Computed values

Calculations on In₂Te (Cm, monoclinic) with HSE (remark: doubtful) yield a density of states within about 0.2 eV of the Fermi level of 0.169 states/eV per atom.